First-principles data

crystal	system	functional	remark	result
gas-phase reaction ScCl2Br → ScCl2 + Br	-	ωB97M-V//PBE0-D3(BJ)	not checked against measurements	bond dissociation enthalpy at 298 K 414.1 kJ/mol; Gibbs energy of reaction at 298 K and 1 bar 377 kJ/mol; Gibbs energy of reaction at 500 K and 1 bar 350 kJ/mol; Gibbs energy of reaction at 700 K and 1 bar 323 kJ/mol
gas-phase reaction Mo(CO)5(SMe2) → Mo(CO)4(SMe2) + CO	-	ωB97M(2)//PBE0-D3(BJ)	this method missed its lab check	bond dissociation enthalpy at 298 K 155.0 kJ/mol
gas-phase reaction Ti(MeCp)(NMe2)3 → Ti(MeCp)(NMe2)2 + NMe2	-	ωB97M(2)//PBE0-D3(BJ)	not checked against measurements	bond dissociation enthalpy at 298 K 292.9 kJ/mol
the gas-phase reaction Co(MeCp)(chd) → Co(chd) + MeCp	chd: 1,3-cyclohexadiene	ωB97M-V//PBE0-D3(BJ)	not checked against measurements; unsure, as CCSD(T) disagrees; a ground state's spin is unsure	bond dissociation enthalpy at 298 K 406.7 kJ/mol; Gibbs energy of reaction at 298 K and 1 bar 339 kJ/mol; Gibbs energy of reaction at 500 K and 1 bar 293 kJ/mol; Gibbs energy of reaction at 700 K and 1 bar 247 kJ/mol